r2SCAN+rVV10//rev-vdW-DF2 gives the reaction Al(N(CH3)2)F2* → AlF2* + N(CH3)2* on Al/Ni-terminated NiAl(110) (remark: this method puts whole depositions too far uphill) a reaction energy (each species adsorbed separately) of 0.91 eV.

rev-vdW-DF2 on r2SCAN+rVV10 geometries gives the reaction Si-CH3 + HF → Si-F + CH4 of one molecule with one Si-CH3 bond in organosilicate glass (SiCOH) with one methyl group to three Si (modelled as Si30C10O55H30) (at one 1.83 Å bond picked as typical, with the attacked Si bonded to 3 O and 1 C, and the leaving C to 3 H and 1 Si at angles of 110°, 111° and 112° to the bond) (remark: not checked against measurements; the glass is a bond-switching model) an energy of the molecule beside the bond before it reacts (relative to the free gas and the empty glass) of -0.42 eV.

ωB97M-V//r2SCAN+rVV10 predicts that the reaction O-SiMe2(NMe2)* + H → O-SiMe2(NMeCH2)* + H2 (hydrogen abstraction by a radical; following O-H* + SiMe2(NMe2)2 → O-SiMe2(NMe2)* + HNMe2; the grafted Si is bonded to one O of the surface) on α-cristobalite SiO2(101) with 4.9 single silanols per nm² (1.63 nm² cell) (remark: not checked against measurements) has an adsorption energy before reaction (negative if bound) of 0.13 eV, a reaction energy (from the separated reactants to the separated products) of -0.35 eV, a reaction energy (from the separated reactants to the adsorbed products, before desorption) of -0.38 eV and a desorption energy of the gaseous product of 0.03 eV.

rev-vdW-DF2 predicts that surface decomposition of CH2CHC* to CHCHC* + H* on the Si termination of tetragonal-phase MoSi2(112) (remark: this method missed its lab check) has an activation barrier from the adsorbed reactant of 1.52 eV.

harmonic transition-state theory on optB88-vdW//rev-vdW-DF2 gives the bond scission of adsorbed W(CH3)5 that gives W(CH3)4* and CH3* on Si-terminated WSi2(112) with the tetragonal crystal structure (remark: the same calculation in rev-vdW-DF2 missed its lab check on barriers; further bonds break past the saddle) a log10 of the forward rate constant in s⁻¹ (200 °C) of 13.0, a log10 of the forward rate constant in s⁻¹ (300 °C) of 13.1, a log10 of the forward rate constant in s⁻¹ (400 °C) of 13.1 and a log10 of the backward rate constant in s⁻¹ (300 °C, per site at unit coverages) of -7.3.

BEEF-vdW on rescaled rev-vdW-DF2 geometries gives O in place of one Ni atom 2.0 Å below the ferromagnetic Ni(111) surface (O relaxes off the site) (remark: the same calculation in rev-vdW-DF2 missed its lab check on pure metals; metastable, as the impurity lies over 1 eV lower away from the site) a substitution energy (O taken from gaseous H2O minus H2, Ni returned to ferromagnetic solid Ni) of 2.91 eV and a segregation energy (from the like site 4.0 Å deep, negative if this site is favored) of -0.18 eV.

optB88-vdW//rev-vdW-DF2 predicts that the H-elimination step cyclo[C(CHCH2)CHCHCHCH]* → cyclo[C(CHCH)CHCHCHCH]* + H* on an Ir(111) slab (remark: not checked against measurements) has a reaction energy (each species adsorbed separately) of 0.15 eV.

r2SCAN+rVV10 gives the 180° wall between polar domains on the (31-40) plane of wurtzite CuBr (an IDB* with a kink every 3½ cells, whose step moves those kinks) (remark: not checked against measurements; small changes of the gap are unreliable) a computed band gap (of a single domain, on the supercell's k-mesh) of 0.92 eV, a computed band gap (with the walls, on the supercell's k-mesh) of 0.75 eV, a valence band edge relative to a single domain's of 0.02 eV and a conduction band edge relative to a single domain's of -0.15 eV.

binary-encounter-Bethe (BEB) theory on Hartree-Fock orbitals with an ωB97M-V threshold gives gaseous GeH3(SH) (name: (sulfanyl)germane) (remark: not checked against measurements) an electron-impact ionization rate coefficient (Maxwellian electrons, kT = 2 eV) of 2.8e-16 m³/s, an electron-impact ionization rate coefficient (Maxwellian electrons, kT = 3 eV) of 2.2e-15 m³/s, an electron-impact ionization rate coefficient (Maxwellian electrons, kT = 5 eV) of 1.4e-14 m³/s and an electron-impact ionization rate coefficient (Maxwellian electrons, kT = 10 eV) of 6.8e-14 m³/s.

HISS gives a single O vacancy in the near-interface region of an amorphous Al2O3/(-201)-oriented β-Ga2O3 structure (1.9 Å into the amorphous Al2O3 from interface 2, at a site bonded to 3 Al, Fermi level at the VBM of β-Ga2O3, against O2 molecules) (remark: one site in one model; not checked against measurements) a formation energy (charge +1) of 2.37 eV and a formation energy (charge 0) of 7.21 eV.

scalar-relativistic CCSD(T) gives an isolated pair of neutral Ar and Ru atoms (lowest electronic state found, head-on collision, by centre-of-mass energy) (remark: not checked against measurements; less sure, as one determinant describes the pair poorly) a distance of closest approach (at 1 eV) of 2.248 Å.

scalar-relativistic MP2 gives an isolated pair of neutral Na and W atoms (lowest electronic state found, relative to the separate atoms) (remark: not checked against measurements) an interaction energy (0.7 Å apart) of 366.4 eV and an interaction energy (0.8 Å apart) of 222.7 eV.